{"formula": "C6H5N2Cl", "sg": "P-1", "xc": "r2SCAN+rVV10 shifted to the HSE06 gap", "onset of direct absorption at 1 per μm [eV]": 3.54, "theoretical onset above band gap [eV]": 0.03, "onset of direct absorption at 10 per μm [eV]": 3.58, "direct absorption at 589 nm [per μm]": 0.00, "efficiency of an ideal solar cell 0.5 μm thick by direct absorption [%]": 1.1}
{"formula": "strontium silver fluoride (SrAgF4)", "sg": "C2/m, #12", "xc": "DFT (r2SCAN)", "theoretical least direct gap [eV]": 1.42}
{"formula": "half-Heusler HfNiSi", "xc": "DFT (r2SCAN)", "energy above hull [meV/atom]": 64, "cohesive energy [eV/atom]": 6.08, "density [g/cm³]": 9.26, "formation energy with spin-orbit coupling [eV/atom]": -0.847}
{"formula": "cesium cerium tin selenide (CsCeSnSe4)", "sg": "P2_1/m, #11", "xc": "r2SCAN+rVV10", "sizes of spin moments (with spin-orbit coupling, Ce) [μB]": 1.00}
{"formula": "nickel platinum germanide (NiPt3Ge)", "sg": "Pnma, #62", "xc": "DFT (r2SCAN)", "mean Bader charge (Ni) [e]": 0.42, "mean Bader charge (Pt) [e]": -0.41, "mean Bader charge (Ge) [e]": 0.82}
{"formula": "Ta2Ni2Rh intermetallic", "sg": "P4/mbm, #127", "xc": "DFT (r2SCAN)", "colour CIELAB (L*)": 75, "colour CIELAB (a*)": 3, "colour CIELAB (b*)": -4, "colour CIELAB (C*)": 5}
{"formula": "O6 Rb3 Sb1 Sr2", "sg": "C2/m, #12", "xc": "hybrid DFT (HSE06)", "theoretical band gap [eV]": 3.86}
{"formula": "As1 Ce2 N1 O1", "sg": "P3m1, #156", "xc": "r2SCAN shifted to the HSE06 gap", "refractive index at long wavelengths": 3.78, "electronic permittivity": 14.3, "refractive index at 589 nm": 3.72, "birefringence at long wavelengths": 0.271, "birefringence at 589 nm": 0.138, "onset of direct absorption at 1 per μm [eV]": 1.15}
{"formula": "Y2Cu3Zn4Al intermetallic", "sg": "P-4m2, #115", "xc": "DFT (r2SCAN)", "mean Bader basin volume (Y) [Å³]": 16.0, "mean Bader basin volume (Cu) [Å³]": 17.6, "mean Bader basin volume (Zn) [Å³]": 18.2, "mean Bader basin volume (Al) [Å³]": 12.1}
{"formula": "HoNi10Si2", "sg": "P4/nmm", "xc": "DFT (r2SCAN)", "mean Bader basin volume (Ho) [Å³]": 13.9, "mean Bader basin volume (Ni) [Å³]": 11.6, "mean Bader basin volume (Si) [Å³]": 10.9}
{"formula": "barium magnesium tantalum oxide (Ba2MgTaO6)", "sg": "Fm-3m, #225", "xc": "DFT (r2SCAN)", "elastic constant (C11) [GPa]": 206, "elastic constant (C12) [GPa]": 88.0, "elastic constant (C44) [GPa]": 73.9}
{"formula": "calcium indium molybdenum oxide (Ca2InMoO6)", "sg": "P2_1/c, #14", "xc": "r2SCAN+U", "electron mass (along b) [m_e]": 3.2, "electron mass (along c) [m_e]": 12, "electron mass (normal to the bc plane) [m_e]": 30}
{"formula": "Rb3SmHo2Te6", "sg": "C2/m", "xc": "r2SCAN+rVV10", "remark": "4f levels left out", "energy above hull [meV/atom]": 1, "density [g/cm³]": 5.64}
{"formula": "Ge2 Li1 N3", "sg": "Cmc2_1, #36", "xc": "DFT (r2SCAN)", "electrons per atom (filled shells, Ge 4s)": 0.9, "band centre from the valence band top (filled shells, Ge 4s) [eV]": -9.86, "electrons per atom (filled shells, Ge 4p)": 1.2, "band centre from the valence band top (filled shells, Ge 4p) [eV]": -4.11, "electrons per atom (filled shells, N 2p)": 4.4, "band centre from the valence band top (filled shells, N 2p) [eV]": -2.62}
{"formula": "B1 C1 Lu1 Ni1", "sg": "P4/nmm, #129", "xc": "DFT (r2SCAN)", "quadrupole coupling size (Ni) [MHz]": 16.5, "highest NQR line (Ni) [MHz]": 8.25, "field gradient Vzz (B) [×10²¹ V/m²]": -1.61, "field gradient's asymmetry (B)": 0.00, "quadrupole coupling size (B) [MHz]": 1.58, "highest NQR line (B) [MHz]": 0.791}
{"formula": "C18H30N4O8S2", "sg": "P-1, #2", "xc": "r2SCAN+rVV10", "mean Bader charge (C) [e]": 0.48, "mean Bader charge (H) [e]": 0.14, "mean Bader charge (O) [e]": -1.26, "mean Bader charge (N) [e]": -1.33, "mean Bader charge (S) [e]": 1.27}
{"formula": "Pd14GaSn intermetallic", "sg": "P4/mmm, #123", "xc": "DFT (r2SCAN)", "plasma frequency [eV]": 4.63, "rms Fermi velocity [×10⁵ m/s]": 3.56, "resistivity times mean free path [×10⁻¹⁶ Ω m²]": 9.65, "lowest plasma frequency [eV]": 4.38, "highest plasma frequency [eV]": 4.75, "resistivity times mean free path along best axis [×10⁻¹⁶ Ω m²]": 9.43}
{"formula": "potassium neptunium chloride (KNpCl5)", "sg": "C2/c, #15", "xc": "r2SCAN+rVV10", "energy above hull [meV/atom]": 45, "cohesive energy [eV/atom]": 3.99, "density [g/cm³]": 3.47, "formation energy with spin-orbit coupling [eV/atom]": -2.215}
{"formula": "vanadium molybdenum germanide (V3Mo3Ge2)", "sg": "R32, #155", "xc": "DFT (r2SCAN)", "field gradient Vzz (V) [×10²¹ V/m²]": -0.76, "field gradient's asymmetry (V)": 0.71, "quadrupole coupling size (V) [MHz]": 0.957, "highest NQR line (V) [MHz]": 0.194, "field gradient Vzz (Mo) [×10²¹ V/m²]": 7.54, "field gradient's asymmetry (Mo)": 0.05}
{"formula": "VMnCoIr intermetallic", "sg": "Pmmm, #47", "xc": "DFT (r2SCAN)", "absorption of a small sphere in water (400 to 700 nm) [μm²/μm³]": 9.1, "absorption of a small sphere in water (700 to 1350 nm) [μm²/μm³]": 4.3}
{"formula": "C8H10O8P2U", "sg": "P2_1/c, #14", "xc": "r2SCAN+rVV10", "formation energy [eV per atom]": -1.06}
{"formula": "Sc2Cr4Al3C3", "sg": "C2/c", "xc": "DFT (r2SCAN)", "field gradient Vzz (Sc) [×10²¹ V/m²]": -1.12, "field gradient's asymmetry (Sc)": 0.57, "quadrupole coupling size (Sc) [MHz]": 5.96, "highest NQR line (Sc) [MHz]": 1.23}
{"formula": "As1 Mg1 Ni2 O6", "sg": "P1, #1", "xc": "r2SCAN+U", "electron density of states mass [m_e]": 12, "effective density of conduction states at 300 K [per cm³]": 1.1e+21, "distance to the next conduction band of its spin [eV]": 1.75, "hole mass [m_e]": 8.2, "hole density of states mass [m_e]": 8.5, "effective density of valence states at 300 K [per cm³]": 6.3e+20}
{"formula": "manganese iridium oxide (MnIrO4)", "sg": "Cmmm, #65", "xc": "r2SCAN+U", "reflectance (450 nm) [%]": 39, "reflectance (550 nm) [%]": 38, "reflectance (633 nm) [%]": 33, "reflectance (650 nm) [%]": 33}
{"formula": "lanthanum gallium silicide (La2Ga3Si)", "sg": "Pmm2, #25", "xc": "DFT (r2SCAN)", "reflectance (450 nm) [%]": 43, "reflectance (550 nm) [%]": 44, "reflectance (633 nm) [%]": 54, "reflectance (650 nm) [%]": 56}
{"formula": "magnesium tantalum carbide (MgTa5C6)", "sg": "C2/m, #12", "xc": "DFT (r2SCAN)", "remark": "metallic, and in good metals electrons carry most of the heat", "bulk over shear modulus": 1.35, "longitudinal sound speed [km/s]": 6.91, "transverse sound speed [km/s]": 4.22, "mean sound speed [km/s]": 4.66, "Debye temperature [K]": 623, "minimum lattice thermal conductivity [W/(m K)]": 1.7}
{"formula": "LiCuNpO4", "sg": "Imma", "xc": "r2SCAN+U", "theoretical band gap with spin-orbit coupling [eV]": 0.00}
{"formula": "Cu11Zn intermetallic", "sg": "P2/m, #10", "xc": "DFT (r2SCAN)", "states at the Fermi level per eV per atom of its element (Cu 3d)": 0.097, "states at the Fermi level per eV per atom of its element (Zn 3d)": 0.008}
{"formula": "copper iridium telluride (CuIrTe4)", "sg": "C2/m, #12", "xc": "r2SCAN+rVV10", "volume [Å³ per atom]": 24.3}
{"formula": "Ti2NbSi", "sg": "P4/mmm", "xc": "DFT (r2SCAN)", "formation energy [eV per atom]": -0.47}
{"formula": "ScNbSb", "sg": "I4/mmm", "xc": "DFT (r2SCAN)", "interband ε2 (3 eV)": 9.6, "interband ε2 (5 eV)": 8.7}
{"formula": "Ba1 Cu1 Ge1 Si2 Sr1", "sg": "Fmmm, #69", "xc": "DFT (r2SCAN)", "nearest neighbours (Cu–Si) [Å]": 2.35, "nearest neighbours (Cu–Ge) [Å]": 2.40, "nearest neighbours (Ba–Ge) [Å]": 3.41, "nearest neighbours (Sr–Ge) [Å]": 3.41}